Computed values

thermal ALD of Mo on Mo(110) from MoCp(CO)2(NO), then CH3CH2I, then H2, doses: 10 Pa for 2 s then 100 Pa for 10 s then 100 Pa for 10 s, with 5 s purges by a mean-field microkinetic model on RPBE//rev-vdW-DF2 (worse than guessing on published processes) (remark: this model missed its lab check; the model has no sink for the precursor's carbon, so any that stays limits growth; no growth of Mo; that may be false, as this functional puts deposition too far uphill; not yet steady) -> net Mo growth per cycle (400 °C) 0.00 atoms/nm²